{"compound": "C2H2N6O4", "space_group": "P21/c", "system": "at 6 GPa", "method": "HSE06+D3(BJ)", "theoretical E_g [eV]": 4.62}
{"compound": "SrCaSnGeSe₄", "space_group": "P2/m", "method": "r2SCAN+rVV10", "remark": "doubtful: the cells may differ in a second way, such as a distortion that only some of them made, so their differences needn't come from the stated change", "theoretical E_g [eV]": 1.03}